compound	symmetry	case	method	remark	result
orthorhombic ReFe4Ir	Cmmm, #65	-	r2SCAN	-	largest atomic moment 2.82 μB; magnetisation 0.00 T; size of the spin polarisation at Fermi level 0.0 %; lead of parallel spins over the best other order -7 meV per magnetic atom
Ca2Pd2Ag	Immm	(101) surface	r2SCAN	-	surface energy 0.99 J/m2
Na2MgF4	I4/mmm	-	r2SCAN	-	magnetic moment 0.00 μB/atom
(0001) hexagonal PrAuSi surface	P6_3/mmc, #194	-	r2SCAN	-	surface energy 1.41 J/m2
F on diamond (111) at −2% strain	-	-	PBEsol	-	grafting energy 1.33 eV per site
(11-21) hexagonal Pd2As surface	P-62m, #189	-	RPBE	-	adsorption energy of H by RPBE -0.16 eV; adsorption energy of S by RPBE -0.30 eV; adsorption energy of H less that of S by RPBE 0.14 eV
orthorhombic ThTcSi	Pnma, #62	-	r2SCAN	-	volume 19.5 Å³/atom
(100) monoclinic PdS6Cl2 surface	P2_1/c, #14	-	r2SCAN+rVV10	-	semilocal ionisation energy 6.81 eV; semilocal electron affinity 4.88 eV
Pt/Ru(0001) with an interlayer of Co (200 °C)	-	-	PBE	-	lowest exchange energy with the second layer 0.48 eV; M-CO stretch of atop CO 443 cm⁻¹; C-O stretch of atop CO 2058 cm⁻¹; desorption temperature 260 K; CO coverage 0.004 ML
K2PtS2	Immm	-	r2SCAN	-	magnetic moment 0.00 μB/atom
hexagonal AcCuSi	P6_3/mmc, #194	-	r2SCAN	-	formation energy -0.59 eV/atom
orthorhombic YBiO2Cl2	Imma, #74	-	r2SCAN+D4	-	density-of-states mass of the electrons 0.57 mₑ; electrons' least distance to the next band, among the states near their edge 0.11 eV; electron mass in the lightest direction 0.55 mₑ; electron mass in the heaviest direction 0.65 mₑ; electrons' distance to the next band at their edge 0.16 eV; density-of-states mass of the holes 4.86 mₑ
tetragonal CsNdTe4	P4/nbm, #125	-	r2SCAN+rVV10	4f moments left out	magnetic moment 0.00 μB/atom
tetragonal Li3TaS4	I-42m, #121	-	HSE06	-	theoretical least direct gap 3.51 eV
tetragonal Mg4RhPt	P4/mmm, #123	-	r2SCAN	-	formation energy -0.54 eV/atom
NaMgH3	R-3c	-	r2SCAN	-	binding energy of a hydrogen-like donor 39.99 meV; orbital radius of a hydrogen-like donor 12.5 Å; static permittivity that screens a point charge 14.7